DFT results

compound; space group; functional; formation energy from the elements [eV per atom]
Zn2InGaAl2Sn2N8; #7; r2SCAN+rVV10; -0.59